HfZrO4 (No. 7), vacancy-vacancy pair (V_O–V_Zr), O site, 2 Hf + 2 Zr neighbours at a mean 2.19 Å, net moment 0 μB at charge +2 and 1 μB at charge +1, metastable form at charge +1 by HISS (remark: a lower electronic state was found; one vibration describes it poorly; the host also self-traps holes; such barriers missed their lab check, and real ones can be far lower) -> classical capture barrier from the configuration-coordinate curves (hole capture at charge +1) 0.58 eV
polar orthorhombic (Pca21) ZrO2 with Sn on 6.25% of the cation sites, (111) thin film under -2% epitaxial strain, equal biaxial, one Zr30Sn2O64 SQS supercell, single-domain, Cartesian 1 along the longest lattice vector of the polar cell, 3 along +P with fluorite as the zero of polarization by r2SCAN (remark: not checked against measurements) -> piezoelectric constant d33,f of a clamped film (along its normal) -3.91 pm/V
amorphous Al2O3 on amorphous InGaZnO4, Zn atom (bonded to 4 O at 1.96 to 2.07 Å; 2.4 Å from the defect's centre; 6.9 Å into the amorphous InGaZnO4 from the interface) at an O vacancy with added F (charge +1; 6.0 Å into the amorphous InGaZnO4 from the interface) in a stack by PBEsol ΔSCF on HSE06 geometries (remark: atoms' shifts narrowly missed their lab check; one small model of the interface; includes a wider rearrangement of the stack) -> core-level Zn 2p binding-energy shift (relative to the same atom without the defect) 0.20 eV, initial-state part of the Zn 2p shift (relative to the same atom without the defect) 0.18 eV, final-state (screening) part of the Zn 2p shift (relative to the same atom without the defect) 0.02 eV
reaction Ir(MeCp)(cod)* → Ir(cod)* + (MeCp)* on Ir(211) precovered with 5.5 H per nm², 1.82 nm² cell, cod: 1,5-cyclooctadiene by rev-vdW-DF2 -> Ir-C distance in the transition state (breaking bond) 2.35 Å, magnitude of the transition state's imaginary frequency (rigid slab) 33 cm-1, net Bader charge on the adsorbate in the transition state 0.17 e, zero-point correction to the forward barrier -0.01 eV
one Y atom on free-standing monolayer 1H-MoTe2 with two Te vacancies, one in each face and as close as they can be by rev-vdW-DF2 on r2SCAN+rVV10 geometries (remark: the same calculation in r2SCAN+rVV10 missed its lab check; at its deepest site the atom has taken the place of one Mo, which it pushed off) -> binding energy (at its deepest site, against the free atom, positive if bound) 4.80 eV, energy relative to an adatom on the pristine sheet (at its deepest site) -2.92 eV
w-AlN, germanium-nitrogen pair (Ge_Al–N_i), charge -1, spin 1/2, about Cs symmetry, nucleus: Al with 4 N at 1.87 to 1.89 Å, 4.94 Å from the atom with the most spin, mean of 2 alike by DD-PBE0 on HSE06 geometries (remark: this charge is never the stable one; the isotropic part lacks core polarization) -> isotropic ²⁷Al hyperfine coupling a 15.1 MHz, axial ²⁷Al hyperfine coupling b (A∥ = a + 2b) 0.80 MHz
germanium in place of silicon close to where SiO2 meets the polar surfaces of the 4H polytype of SiC, 1.4 Å into the 4H-SiC from interface 2, the C face, (000-1), of 4H-SiC against SiO2, at a site bonded to 4 C, Fermi level at the VBM of 4H-SiC, against Ge and Si by HSE06 (remark: one site in one model; not checked against measurements) -> formation energy (charge 0) 1.34 eV
rhombohedral BaTiO3, interstitial sodium atom (Na_i) by DD-RSH-CAM (remark: this charge state isn't settled) -> distance from the Na atom to its nearest neighbour, O (charge +1) 2.06 Å, distance from the Na atom to its nearest neighbour, O (charge 0) 2.07 Å
orthorhombic IrSi (No. 62), vacancy-mediated migration of copper, substitutional on the Si site, paired with a Si vacancy, b < a < c setting by RPBE on r2SCAN geometries (remark: not checked against measurements) -> solute-vacancy binding energy (positive if they attract) 0.28 eV
interstitial O near the interface of SiO2 on the polar faces of Al0.25Ga0.75N, 0.5 Å into the amorphous SiO2 from interface 2, the N face, (000-1), of Al0.25Ga0.75N against SiO2, bonded to 2 Si at charge 0, bonded to 1 Ga + 1 Si at charge -2 by TASK (remark: one site in one model; shallow levels aren't counted; the defect moves or rebonds away from this site; its depth differs with its charge) -> stable charge with the Fermi level at the VBM of Al0.25Ga0.75N 0.00 e, stable charge with the Fermi level at the CBM of Al0.25Ga0.75N -2 e
α-cristobalite SiO2(101) with a single-silanol density of 4.9 nm⁻², reaction O-SiH2(SiH3)* + NH3 → O-SiH2(NH2)* + SiH4 (co-reactant's ligand exchange; following O-H* + Si3H8 → O-SiH2(SiH3)* + SiH4; the grafted Si is bonded to one O of the surface), A_cell = 1.63 nm² by HSE06-D3(BJ)//r2SCAN+rVV10 -> theoretical gap of the thin slab with its surface states (before the step) 6.35 eV, highest occupied level of the slab (before the step, relative to vacuum) -7.66 eV, lowest unoccupied level of the slab (before the step, relative to vacuum) -1.31 eV, theoretical gap of the thin slab with its surface states (at the transition state) 3.55 eV, theoretical gap of the thin slab with its surface states (after the step, with any gaseous product gone) 5.78 eV, highest occupied level of the slab (after the step, with any gaseous product gone, relative to vacuum) -7.19 eV
amorphous In-Zn-O with In:Zn = 1:2, O atom (bonded to 2 In and 2 Zn at 1.96 to 2.15 Å), sample 4, generated by quenching, no defect introduced by r2SCAN with semicore states (remark: such values missed their lab check; a learned potential made the glass) -> quadrupole coupling C_Q of ¹⁷O -2.02 MHz